We ran r²SCAN+D4 on phosphonitrilic chloride (PNCl2) (Ibca, #73) and found that its ΔEf is -0.8 eV/atom. Experiment gives P3N3Cl6 (Pnma) a formation enthalpy of -194.1 kcal/mol, or -0.7014 eV/atom (relative to white phosphorus).